Simulation summary

Crystal  Symmetry  Case  Method  Remark  Result
Ca1 Ge2 Pd1 Pt1(100) surface  I-4m2  6.4 Å film  MGGAC  -  electron work function 4.00 eV
Ni4 Pd4 Pt1  I4/mmm  -  EAM (force field)  -  elastic stiffness coefficient c44 83.15 GPa; ν_VRH 0.362; polycrystalline longitudinal sound velocity 4.499 km s⁻¹; polycrystalline transverse sound velocity 2.092 km s⁻¹; Debye temperature derived from elastic moduli 297.3 K
Cu2 Pd2 Sn1  C2/m  point defect Pt(Pd), 1 in 12  SevenNet-l3i5 (machine-learned potential)  -  substitutional energy 0.05 eV
A15 V3Sn  -  point defect As(Sn), 1 in 8  DFT-r2SCAN  -  substitutional energy -1.62 eV
Rh2AsSb  P21/c  -  DFT-r2SCAN  -  formation enthalpy -0.51 eV atom⁻¹
ZrNb3C2N2  P4/mmm  (110) surface, 11.1 Å film  DFT-r2SCAN  -  average nearest-neighbor distance 2.171 Å; slab thickness d between the centres of the outermost atoms 9.201 Å; minimum atomic pair distance r_min 2.072 Å
ordered Cs0.5Li0.5Cl(001) surface  P4/nmm  9.4 Å film  DFT-PBEsol  -  surface energy σ 0.09 J m-2
Mg3 S2 Se1(010) surface  Cc  6.1 Å film  DFT (LDA)  -  conduction band minimum below the vacuum level 3.50 eV
Ca4 Hf1 N8 Nb3  R-3m  point defect O(N) (next to 3 Ca and 3 Nb), 12.5% O  r2SCAN+SOC  -  electronic density of states near the Fermi level (within about 0.4 eV) 0.322 states/eV per atom
ordered In0.5Ga0.5S  Cm  sheet, 3 layers  rev-vdW-DF2  doubtful  IP 5.83 eV
TiMo2GaC2  P63/mmc  Li substituting for Ga, 1 in 8  DFT-r2SCAN  -  electronic density of states near the Fermi level (within about 0.4 eV) 0.393 states/eV per atom
Ta2AlC MAX phase  -  neutral point defect H(i), 32-atom cell  DFT-PBEsol  -  maximum displacement of a host atom from its unrelaxed position 0.079 Å
Si7C  I-42m  (100) surface, 7.8 Å film  DFT (LDA)  -  electron work function 4.94 eV
La2PtCu3Al4  P-4m2  Tl substituting for Al (site 2 of 3), 1 in 16  DFT-HSE06  -  electronic density of states near the Fermi level (within about 0.4 eV) 0.527 states/eV per atom
Ge3 Nb2 Si1 Ta4 Zr2  I4mm  -  AM05  -  electronic density of states near the Fermi level (within about 0.4 eV) 0.463 states/eV per atom
Re1 S4 W1  Cm  sheet, 1 layer  DFT (LDA)  -  calculated energy band gap 0.00 eV